- BaAgSb, (100) film, ~7 Å thick, indexed on the ordered crystal's axes, outermost Ag replaced by Cu: HSE06 magnetization M 0.1 μB/atom
- Co₂TlSe₂ (I4/mmm), (101) facet, 10.9 Å thick film: PBEsol magnetization M 0.0 μB/atom
- Co₄Ni (Immm), (001) facet, 12.2 Å thick film: PBEsol magnetization M 1.5 μB/atom
- Co3AgCu2 (P3m1), (11-20) surface, 6.4 Å film: HSE06 magnetization M 1.0 μB/atom
- Mn2Fe2PdPt5Ni6 (Fmm2): SOGGA11 magnetization M 1.2 μB/atom
- Co3Cu (R-3m): HISS magnetization M 1.3 μB/atom
- CaRuO₃ (R-3c), (11-20) facet, 8.2 Å thick film: r²SCAN magnetization M 0.4 μB/atom
- CoC4N2H4Cl2 (Cmmm), sheet, 1 layer: PBEsol+SOC magnetization M 0.2 μB/atom
- Co2Ni3Cu2 (I4mm): PBEsol magnetization M 0.7 μB/atom
- La2Mn2O3Se2 (I4/mmm), (100) surface, 4.0 Å film: HSE06 (remark: not the ground state) magnetization M 1.1 μB/atom
- Co2PdAl3 (P4/mmm), (110) surface, 5.9 Å film: GAM magnetization M 0.2 μB/atom
- FeCoNi8 (P4/m): AM05 magnetization M 0.9 μB/atom
- Sr₂IrGaO₆ (C2/m): PBEsol magnetization M 0.2 μB/atom
- B1 PuTe, (110) facet, 4.3 Å thick film: PBEsol+SOC magnetization M 2.8 μB/atom
- MoTlOI₄ (C2), sheet, 1 monolayer: LDA (remark: not the ground state) magnetization M 0.1 μB/atom
- Co2PdNi (P-6m2), (11-20) surface, 5.1 Å film: PBEsol magnetization M 1.2 μB/atom